Calculations on an extra Ir atom in organosilicate low-k glass (SiCOH) with one methyl group bonded to each Si (charge 0, mean over cells' lowest sites) with r2SCAN (remark: the glass is a bond-switching model) yield a Bader charge of Ir of -0.26 e and a net spin moment of 1 μB.
Calculations on the Ir_Hf defect in hafnium diboride in P6/mmm, no. 191 with r2SCAN yield a Bader charge of Ir of -0.45 e, a magnetic moment of Ir of 0 μB, a relaxation volume of 0.7 Å³ and a shortest Ir-B distance of 2.23 Å.